Simulation summary

TM gives monoclinic WP4 [C2/c] an E_form of -0.24 eV atom⁻¹.

OFR2 gives tetragonal Ca2ZnSn [P4/mmm] an E_form of -0.47 eV atom⁻¹.

PET-OMAD-S (machine-learned potential) gives Ga4In2N2SbAs3 [P1] an E_form of -0.16 eV atom⁻¹.

PBEsol+D3(BJ) predicts that tetragonal ordered LiBr0.2I0.8 [I4/mmm] has an E_form of -1.71 eV atom⁻¹.